We ran r²SCAN on S₂TiTl (P6₃/mmc, #194) and found that its vF (rms) is 4.59 10⁵ m/s, its a-axis plasma energy ħω_p is 4.66 eV, its ħω_p,b is 4.66 eV and its plasma frequency ωp along c is 1.52 eV.
We ran r²SCAN on BaCsO₆TaW (F-43m, #216) and found that its ΔEf is -2.6 eV per atom.